Simulation summary

Formula & Space group & Functional & γ (r2SCAN) [mJ/(mol K²)] \\
\hline
tetragonal Mg4In & I4/m & r²SCAN with the coupling to phonons & 6.13 \\
trigonal SrCa3Al3Si5 & P3m1 & r²SCAN with the coupling to phonons & 12.72 \\